According to r²SCAN+U+rVV10, NbVO4 (niobium vanadium oxide) in I41md, No. 109 has a density of 5.22 g/cm³ and an energy above competing phases of -35 meV/atom.
At the r2SCAN level, ZnBe7O8 (zinc beryllium oxide) in P3m1, No. 156 (temperature: 300) shows a lattice thermal conductivity along c at 300 K by the Boltzmann equation in r2SCAN of 51.55 W/(m K).
At the anisotropic Eliashberg theory in r²SCAN level, TaMo2S6 (tantalum molybdenum sulfide) in Cmcm, No. 63 shows a superconducting temperature by anisotropic Eliashberg theory in r2SCAN of 1.1 K.
According to r²SCAN+U, Cd2FeNbO6 (cadmium iron niobium oxide) in R3, No. 146 has a bulk modulus of 164 GPa.
At the HSE06 level, Si3(BO3)4 in F-43c shows a calculated band gap of 8.07 eV.
According to HSE06, Ga3AlP4 (gallium aluminum phosphide) in P-43m, No. 215 has a calculated band gap of 2.30 eV.
According to HSE06, CoAlSi6 (cobalt aluminum silicide) in R-3, No. 148 has a calculated band gap of 0.06 eV.
According to r²SCAN+rVV10, ZnBeSe2 (zinc beryllium selenide) in P-4m2, No. 115 has a formation energy of -0.86 eV/atom.